Calculated properties

4H-SiC (space group P63mc), Pd on Si's site, 4H polytype, charge -2, spin 1, on the hexagonal site of Si, about C3v symmetry
functional: DD-PBE0 on HSE06 geometries
remark: the ground state is unsure
net spin on all the C atoms: 1.02 electrons
net spin on all the Pd atoms: 0.73 electrons
net spin on all the Si atoms: 0.24 electrons

diamond (C), S<sub>C</sub>, net charge -1, spin state S = 1/2, defect symmetry ~C2v
functional: HSE
remark: probably depends on the cell's size
net spin on all the C atoms: 0.73 electrons
net spin on all the S atoms: 0.27 electrons